## Sr2BiCu3O6 (P4/mmm)
r2SCAN results
net spin moment: 0.00 μB per atom

## NiAgZn2 (R-3m)
r2SCAN results
Im ε_inter at ħω = 0.5 eV: 44
Im ε_inter at ħω = 0.75 eV: 39
Im ε_inter at ħω = 1 eV: 29
Im ε_inter at ħω = 1.25 eV: 19
Im ε_inter at ħω = 1.5 eV: 14
Im ε_inter at ħω = 2 eV: 12